First-principles data

With transition-state theory on optB88-vdW//r²SCAN+rVV10, we obtain for the reaction O-[C3H9Si]* + AlMe2(OiPr) → O-AlMe(OiPr)* + [C3H9Si]Me (AlMe2(OiPr) = isopropoxodimethylaluminium) at a full inhibitor layer of (dimethylamino)trimethylsilane (bound by SiMe3(NMe2) + H* → SiC3H9* + C2H7N; 2.8 per nm²), less one molecule per cell, on a-SiO₂ (4.1 OH/nm²) (supercell area 1.45 nm², p_gas = 10 Pa) (remark: not checked against measurements; one patch of a glass that a learned potential made; the slab has a lower form; with estimated vibrations) a log10 of the first-order rate constant for reaction of the adsorbed species, in s⁻¹, at 250 °C of -3.5. With transition-state theory on HSE06-D3(BJ)//r²SCAN+rVV10, we obtain for the reaction N-H* + Ru(tmm)(CO)3 → N-Ru(CO)3(tmm·H)* (Ru(tmm)(CO)3 = tricarbonyl(trimethylenemethane)ruthenium) at a full inhibitor layer of acetic acid (bound by AcOH + NH2* → C2H3O2* + NH3; 4.3 per nm²) on a-Si₃N₄ surface bearing 4.3 NH₂ groups and 4.3 NH groups per nm² (supercell area 1.16 nm², p_gas = 10 Pa) (remark: not checked against measurements; its edge-sharing tetrahedra may be unusually reactive; one patch of a glass that a learned potential made; other bonds change too; the slab has a lower form; with estimated vibrations) a log10 of the first-order rate constant for reaction of the adsorbed species, in s⁻¹, at 250 °C of -13.4. Calculations on the reaction [C2H3O2]* + WF6 → F* + [C2H3O2]WF5* at a full inhibitor layer of acetic acid (bound by AcOH + OH* → C2H3O2* + H2O; 5.4 per nm²), less one molecule per cell, on amorphous Al2O3 with 7.2 OH per nm² (1.11 nm² cell, gas at 10 Pa) with transition-state theory on optB88-vdW//r²SCAN+rVV10 (remark: not checked against measurements; one patch of a glass that a learned potential made; the reference layer relaxed to a lower form; the slab has a lower form; with estimated vibrations) yield a log10 of the first-order rate constant for reaction of the adsorbed species, in s⁻¹, at 400 °C of 5.4. Calculations on the reaction O-H* + HfCp2Me2 → O-Hf(C5H5)2Me* + CH4 (HfCp2Me2 = bis(cyclopentadienyl)dimethylhafnium) at a full inhibitor layer of acetylacetone (enol) (bound by Hacac + OH* → C5H7O2* + H2O; 3.3 per nm²), less one molecule per cell, on a-HfO₂ (6.7 OH/nm²) (supercell area 1.19 nm², p_gas = 10 Pa) with transition-state theory on HSE06-D3(BJ)//r²SCAN+rVV10 (remark: not checked against measurements; a higher saddle may lie on the way; a spectator ligand has slipped on or left its metal; an unconfirmed saddle; one patch of a glass that a learned potential made; with estimated vibrations) yield a log10 of the first-order rate constant for reaction of the adsorbed species, in s⁻¹, at 250 °C of -11.4. With transition-state theory on rev-vdW-DF2//r²SCAN+rVV10, we obtain for the reaction [C6H15O3Si]* + Ru(chd)(CO)3 → [C6H15O3Si]Ru(chd)(CO)2* + CO (Ru(chd)(CO)3 = tricarbonyl(1,3-cyclohexadiene)ruthenium) at a full inhibitor layer of trimethoxy(propyl)silane (bound by Si(nPr)(OMe)3 → SiC6H15O3* + ½ H2; 1.9 per nm²) on bare Ru(0001) (1.57 nm² cell, gas at 10 Pa) (remark: not checked against measurements; with estimated vibrations) a log10 of the first-order rate constant for reaction of the adsorbed species, in s⁻¹, at 250 °C of -8.1.